crystal & system & theory & remark & energy of reactive adsorption from the gas phase, negative for exothermic adsorption [eV] \\
\hline
SiH3(NMe2) on the adsorbate-free Ru(10-10) surface & coverage 1.09 per nm², reacted: split into SiC2H6N (on Ru) and 3 × H (on Ru), 3 Si-H bonds opened & r2SCAN+rVV10 & this method missed its lab check & -4.75 \\
Si2Cl6 adsorbed on GaN(0001), with NH2 on three in four of the top Ga atoms and NH3 on the rest & coverage 0.95 per nm², reacted: split into Si2NH2Cl5 (with NH2 from the surface, unbound) and Cl (on Ga), 1 Si-Cl bond opened & RPBE-D3//r2SCAN+rVV10 & not checked against measurements; the slab has an unscreened polarization field; other products may be lower & -1.48 \\